Computed values

LAK on r2SCAN geometries predicts that an O atom (bonded to 4 Ga at 1.87 to 2.24 Å) in Ga₂O₃ in the amorphous state (defect-free, quenched sample 2) (remark: such values missed their lab check; a learned potential made the glass) has a quadrupole coupling C_Q of ¹⁷O of 2.64 MHz.
LAK on r2SCAN geometries predicts that an In atom (bonded to 5 O; 3.10 Å from the defect) at interstitial H (charge -1; as H on metal; nearest metals In at 1.8 Å, Ga at 2.8 Å, In at 3.1 Å, In at 3.1 Å and Zn at 3.2 Å) in reduced-density amorphous InGaZnO₄ (ρ = 4.75 g cm⁻³) (remark: such values missed their lab check, which had only other elements; a learned potential made the glass; usually not the lowest form at this charge) has a quadrupole coupling C_Q of ¹¹⁵In of 274 MHz.
r2SCAN predicts that NiAs-type NiSb (remark: not checked against measurements) has a ballistic conductance per area (across the (0001) plane) of 0.786 ×10¹⁵ S/m², a ballistic conductance per area (across the (10-10) plane) of 0.757 ×10¹⁵ S/m², a ballistic conductance per area (across the (11-20) plane) of 0.760 ×10¹⁵ S/m², a ballistic conductance per area (across the (10-11) plane) of 0.736 ×10¹⁵ S/m² and a ballistic conductance per area (mean over all planes) of 0.743 ×10¹⁵ S/m².
rev-vdW-DF2 gives the band of the Mo-F stretch of F bonded to Mo (one mode per cell) at the reacting site after the step O-MoF5* + H2O → O-MoF4(OH)* + HF (earlier: MoF6 binds at O-H and loses F as HF) on α-Al₂O₃(0001) (hydroxylated, bridging OH: 15.3 nm⁻²) (1.4 nm² cell) (remark: the product may have lower forms) a mean length of the stretching bonds of 1.864 Å.
ωB97M(2)//PBE0-D3(BJ) predicts that the gas-phase reaction AsH3 + HF → AsH2F + H2 (remark: not checked against measurements; the barrier from the reactants' complex may be much higher) has an activation enthalpy at 298 K (one step, from separated reactants) of 230.6 kJ/mol.
r2SCAN+rVV10//rev-vdW-DF2 predicts that OOH_ads on ruthenium (0001) (remark: the same calculation in rev-vdW-DF2 missed its lab check; a bond is so stretched that an adsorbate may be little more than its pieces; some starts fell apart, so it may be short-lived) has a formation energy (against H2O(g) and H2(g)) of 2.83 eV.
ωB97M-V//ωB97X-D3(BJ) predicts that the gas-phase ion-pair formation e⁻ + SnMe2(SiH3) → SnMe(SiH3)⁺ (rearranged) + CH3⁻ + e⁻ (remark: not checked against measurements) has a thermochemical threshold energy at 0 K of 8.79 eV.
rev-vdW-DF2//r2SCAN+rVV10 gives the reaction Bi (adatom) + As (top layer) → Bi (top layer) + As (adatom) (an adatom's exchange into the top layer) on clean GaAs (110) facet (1.35 nm² cell) (remark: not checked against measurements; a lower path may exist) an activation barrier of 1.36 eV and a reverse barrier of 0.59 eV.
r2SCAN+rVV10 predicts that the PH₃ adsorption complex on clean Ir(111) (coverage 0.98 per nm², intact) (remark: at best metastable, as a reacted form is lower in r2SCAN+rVV10) has a net Bader charge on the adsorbate of 0.36 e and a work function change on adsorption of -0.85 eV.
PBEsol on HSE06 geometries predicts that a boron-site vacancy complexed with a nitrogen-site vacancy in BN (F4̄3m) (charge -1, spin 1/2, about Cs symmetry, nucleus: N with 3 B at 1.47 to 1.49 Å, 2.74 Å from the atom with the most spin, mean of 2 alike) has an isotropic ¹⁴N hyperfine coupling a of 13.1 MHz, an axial ¹⁴N hyperfine coupling b (A∥ = a + 2b) of 7.32 MHz, a quadrupole coupling eQVzz/h of ¹⁴N of -1.74 MHz and a net spin on the atom (in its Voronoi cell) of 0.143 electrons.
PBEsol predicts that silicon on the gallium site in hexagonal GaN (charge +1) has an on-site force constant of Si (softest direction) of 27.7 eV/Å², an on-site force constant of Si (intermediate direction) of 28.8 eV/Å² and an on-site force constant of Si (stiffest direction) of 28.8 eV/Å².
HSE06 predicts that arsenic on the zirconium site in t-O₂Zr (remark: the host's gap may be too narrow; this method missed its lab check) has a transition level above valence band (+1/-1) of 3.42 eV and a transition level below conduction band (+1/-1) of 2.32 eV.
PBEsol + Boltzmann transport with a constant mean free path predicts that LaRh₂Si₂ (I4/mmm) (r2SCAN structure) (remark: not checked against measurements) has a transverse orbital magnetoresistance Δρ/ρ (averaged over three axes, with field times mean free path at 100 T nm) of 0.86 %, a transverse orbital magnetoresistance Δρ/ρ (averaged over three axes, with field times mean free path at 1000 T nm) of 28 %, a longitudinal orbital magnetoresistance Δρ/ρ (averaged over three axes, with field times mean free path at 100 T nm) of 0.34 % and a longitudinal orbital magnetoresistance Δρ/ρ (averaged over three axes, with field times mean free path at 1000 T nm) of 12 %.
RPBE gives atomic Ru adsorbed on the Al/Ru-terminated (112) facet of Ru₂Al₃ (structure type Os₂Al₃) (ideal cut, lowest-energy termination) (remark: the same calculation in r2SCAN missed its lab check on pure metals' adatoms; a lower path may exist; uses lower magnetic states in which it wasn't relaxed; this ideal face wouldn't be stable in equilibrium) a migration barrier (across [-110]) of 1.69 eV and an activation energy of diffusion, formation plus migration (across [-110], stoichiometric crystal at 300 °C) of 2.64 eV.
r2SCAN+rVV10 predicts that a (0001)-cut slab of B4 (wurtzite, P63mc) AlN with 3 cationic layers and vacuum on both sides (2×2 cell, with 3 × (F⁻ added on the positive face and H⁺ added on the negative face) per 33 Å² cell) (remark: not checked against measurements) has a mean bond length of F bound to 1 cation (at the polarization's positive face) of 1.66 Å, a mean Bader charge of F bound to 1 cation (at the polarization's positive face) of -0.86 e, a mean bond length of F bound to 2 cations (at the polarization's positive face) of 1.91 Å, a mean Bader charge of F bound to 2 cations (at the polarization's positive face) of -0.89 e, a mean bond length of N bound to 4 cations (at the polarization's positive face) of 1.90 Å and a mean Bader charge of N bound to 4 cations (at the polarization's positive face) of -2.39 e.
scalar-relativistic r2SCAN gives an isolated pair of neutral Ne and Ba atoms (lowest electronic state found, relative to the separate atoms) (remark: not checked against measurements) an interaction energy (1.2 Å apart) of 41.31 eV, an interaction energy (1.3 Å apart) of 28.78 eV, an interaction energy (1.4 Å apart) of 20.31 eV, an interaction energy (1.5 Å apart) of 14.34 eV, an interaction energy (1.6 Å apart) of 10.07 eV and an interaction energy (1.8 Å apart) of 4.823 eV.
PBEsol on r2SCAN+rVV10 geometries gives tin-alloyed rutile TiO₂ containing 6 Sn in place of Ti per 8 formula units (one quasi-random cell, stress-free, space group Cm, the ideal rutile cell's axes a ≤ b) (remark: not checked against measurements) a mean Born effective charge of O along a of -2.32 e, a mean Born effective charge of O along b of -2.32 e and a mean Born effective charge of O along c of -2.61 e.
r2SCAN gives amorphous indium gallium zinc oxide (In:Ga:Zn = 4:2:3 in atomic ratio) with interstitial oxygen (at a site where it rests at charge 0 as a peroxide ion, with O bonded to Ga at 1.96 Å, In at 2.19 Å, and O bonded to In at 2.09 Å, Zn at 2.19 Å, In at 2.64 Å, Fermi level at the conduction band minimum, against ½O2) (remark: a learned potential made the glass; not checked against measurements, and a related check on crystals missed; one site in one model) a formation energy (charge 0) of 1.09 eV.
PBEsol on HSE06 geometries predicts that gold at a substitutional site complexed with interstitial hydrogen in diamond cubic Si (charge +1, spin 1/2, about C1 symmetry, nucleus: Si with 4 Si at 2.35 to 2.36 Å, 3.8 Å from the atom with the most spin) has a net spin on the atom (in its Voronoi cell) of 0.030 electrons.
scalar-relativistic LDA gives the Si–Xe pair (neutral atoms, isolated) (lowest electronic state found, relative to the separate atoms) (remark: not checked against measurements) an interaction energy (0.25 Å apart) of 7965.7 eV, an interaction energy (0.3 Å apart) of 5312.9 eV, an interaction energy (0.35 Å apart) of 3652.9 eV, an interaction energy (0.4 Å apart) of 2567.8 eV, an interaction energy (0.45 Å apart) of 1861.4 eV and an interaction energy (0.5 Å apart) of 1390.5 eV.
r2SCAN predicts that a Ga atom (bonded to 4 O; 3.49 Å from the defect) at interstitial H (charge -1; as a hydroxyl; nearest metals Ga at 2.5 Å, In at 2.7 Å, In at 3.0 Å, In at 3.0 Å and In at 3.3 Å) in amorphous In-Ga-Zn oxide (In:Ga:Zn = 3:1:1) (remark: not checked against measurements; a learned potential made the glass; it may ionize in a larger cell; metals trap two of the electrons, and in HSE06 such forms are almost never as stable as charge +1; includes a lasting rearrangement of the glass; without the cell's charged background, about 0.2 eV higher per unit of positive charge; with the core hole its sign may differ) has an initial-state Ga 1s binding-energy shift (relative to its element's mean in the defect-free film) of -0.19 eV and an initial-state Ga 1s binding-energy shift (relative to the same atom without the defect) of -0.15 eV.
B3LYP-D4/C-PCM predicts that the second intermediate in the aqueous cleavage of the Si-Ge bond of SiH(GeH3)2-GeH3 (a cluster model of SiGe) by OH⁻ (3 further explicit waters, etchant at 1 mol/L, associative path; at this point: with the bond broken and a new group on the center) has a Si-Ge distance (bond to the leaving group) of 4.140 Å, a Si-O distance (new bond) of 1.676 Å and an angle between the new bond and the bond to the leaving group of 48 degrees.
r2SCAN-D4/SMD//B3LYP-D4 predicts that the aqueous cleavage of the Si-N bond of Si(NH2)3-NHCH3 (a cluster model of SiCN) by H3PO4 (3 further explicit waters, etchant at 1 mol/L, associative path) (remark: this method missed its lab check; probably overstates the barrier, as another protonated group would leave first; ωB97M-V's Si-N barriers are far below those from measured etch rates) has a Gibbs energy barrier at 25 °C (largest rise from the reactants or any minimum reached first) of 50.0 kJ/mol and a log10 of the Eyring rate per bond in s⁻¹ (25 °C, 1 mol/L of etchant) of 4.0.
CCSD(T)//ωB97X-D3(BJ) gives the electron-induced heterolytic cleavage CH₃CF₂CH₃ → CH₃CFCH₃⁺ + F⁻ in the gas phase (parent molecule: 2,2-difluoropropane) (remark: not checked against measurements) a thermochemical threshold energy at 0 K of 9.02 eV.
scalar-relativistic PBE0 gives an isolated pair of neutral Ca and Sc atoms (lowest electronic state found, classical scattering by the repulsive part of the potential, by centre-of-mass energy) (remark: not checked against measurements) a momentum-transfer cross section (at 100 eV) of 3.49 Å², a momentum-transfer cross section (at 300 eV) of 1.97 Å², a momentum-transfer cross section (at 1000 eV) of 0.963 Å² and a momentum-transfer cross section (at 3000 eV) of 0.436 Å².
B2GP-PLYP-D3(BJ)//ωB97X-D3(BJ) predicts that the gas-phase reaction e + CF₃CHF → CF₃CH + F⁺ + 2e (parent molecule: 1,2,2,2-tetrafluoroethyl radical) (remark: not checked against measurements) has a thermochemical threshold energy at 0 K of 22.49 eV.
PBEsol on HSE06 geometries predicts that interstitial H (charge 0; spin moment 1 μB; 0.2 Å into the Si from the Si/SiO2 interface at the channel's upper face; nearest its centre are H at 0.0 Å, Si at 1.5 Å and Si at 2.4 Å) in a stack of HfO2/SiO2 on Si(001) (remark: atoms' shifts narrowly missed their lab check; one small model of the interface) has an initial-state Si 2p binding-energy shift caused by the defect (one atom 4.2 Å from the defect's centre, the lower in value of 2 sorts there) of -0.16 eV and an initial-state Si 2p binding-energy shift caused by the defect (one atom 4.2 Å from the defect's centre, the higher in value of 2 sorts there) of 0.05 eV.
HSE06-D3(BJ)//r2SCAN+rVV10 with a CCSD(T) cluster correction predicts that the etch step (*O)2(*S)SiF + HF(g) + HF(g) → (*O)2SiF2 + *SH + HF(g) (HF breaking the Si-S back bond, with a second HF as the proton's relay; S in place of one of the site's O neighbours) on low-cristobalite SiO₂(101) carrying 4.9 single silanol (≡Si–OH) sites per nm² (1.63 nm² cell) (remark: not checked against measurements) has a co-adsorption energy of both molecules before reaction (negative if bound) of -1.04 eV, a reaction energy (from the separated reactants to the separated products) of -0.11 eV, a reaction energy (from the separated reactants to the adsorbed products, before desorption) of -0.31 eV and a desorption energy of the gaseous product of 0.20 eV.
r2SCAN+rVV10 gives SiF4 adsorbed on hydroxylated rutile SnO2(110), with 4.7 terminal OH and 4.7 bridging OH per nm² (coverage 0.78 per nm², intact) a deformation energy of the surface of 0.65 eV, a deformation energy of the adsorbate of 1.51 eV, an interaction energy of the deformed adsorbate and surface of -2.65 eV, a nonlocal dispersion term of the adsorption energy of -0.24 eV, a zero-point energy change on adsorption of 0.03 eV and a highest harmonic wavenumber of the adsorbate of 944 cm-1.
transition-state theory on r2SCAN+rVV10 predicts that the reaction [C5H13O2Si]* + Ru(tmm)(CO)3 → [C5H13O2Si]Ru(tmm)(CO)2* + CO (Ru(tmm)(CO)3 = tricarbonyl(trimethylenemethane)ruthenium) at a full inhibitor layer of trimethoxy(propyl)silane (bound by Si(nPr)(OMe)3 + H* → SiC5H13O2* + CH4O; 1.8 per nm²) on TiN(111) surface with a full O monolayer at bulk-continuation N sites, one in three O present as O-H (1.62 nm² cell, gas at 10 Pa) (remark: not checked against measurements; with estimated vibrations) has a Arrhenius activation energy of the reaction from the adsorbed state (250 °C) of 2.09 eV, a log10 of the prefactor of the reaction from the adsorbed state in s⁻¹ (250 °C) of 13.3, a log10 of the rate constant of the reaction from the adsorbed state in s⁻¹ (250 °C) of -6.8, a log10 of the reverse rate constant in s⁻¹ (250 °C) of 9.0, a Arrhenius activation energy of desorption of the gaseous product (250 °C) of 0.20 eV and a log10 of the prefactor of desorption of the gaseous product in s⁻¹ (250 °C) of 13.8.
LAK on r2SCAN geometries gives Sb-doped Ge (Fd-3m, 3.4×10²⁰ cm⁻³, 0.781 at.% substitutional Sb) (periodic array of neutral dopants, at the undoped r2SCAN lattice, no spin-orbit coupling, conduction band edge taken at L) (remark: not checked against measurements) a dopant scattering potential for electrons (rms matrix element times cell volume, between states 0.96 Å⁻¹ apart and 0.02 eV from the band edge) of 4 eV Å³.
r2SCAN+rVV10 gives antipolar o-ZrO₂ (Pbca) containing 12.5% La and 6.25% Ge on a cation basis plus compensating V_O on 3.12% of the O sublattice (stress-free, one quasi-random Zr26La4Ge2O62 cell) (remark: the antipolar phase is strongly distorted) an effective coordination number of O of 3.0 and a mean bond length of O of 2.118 Å.